formula  space group  case  functional  remark  result
Au$_{2}$LaNbTa  I$\bar{4}$m2  -  HSE06 hybrid DFT  doubtful: the cell is unstable against strain in DFT  elastic stiffness c11 110.2 GPa; elastic stiffness c12 139.4 GPa; elastic stiffness c13 108.7 GPa; elastic stiffness c33 158.0 GPa; elastic stiffness c44 42.35 GPa
Mg$_{3}$S$_{4}$Zn  P4/mmm  -  LAK  -  calculated minimum vertical band gap 2.484 eV
NiTi  P4/nmm  -  PET-OMat-S (machine-learned potential)  -  lowest optical phonon frequency at Γ (imaginary shown as negative) 144.1 cm⁻¹
chalcopyrite AgGaS$_{2}$  I$\bar{4}$2d  +0.75% uniaxial deformation along [001]  WC  -  lowest optical phonon frequency at Γ (imaginary shown as negative) 31.83 cm⁻¹